Task: estimate the LDA result for the (11-20) trigonal NaLiBe2P2 surface (space group P-3m1, #164) (film 7.3 angstroms in thickness).
Answer: calculated E_gap 1.41 eV